Computed values

We ran HSE06 on r2SCAN geometries on an O atom (bonded to 1 In, 1 Ga and 1 Zn; 3.57 Å from the defect) at an O vacancy (charge 0; the missing O was bonded to 1 In and 2 Zn; nearest metals In at 1.7 Å, Zn at 1.7 Å, Zn at 2.9 Å, Ga at 3.1 Å and Ga at 3.3 Å) in a-InGaZnO4 at a low density of 5.24 g/cm³ (remark: such values missed their lab check; a learned potential made the glass) and found that its ¹⁷O quadrupolar coupling constant C_Q is 3.38 MHz.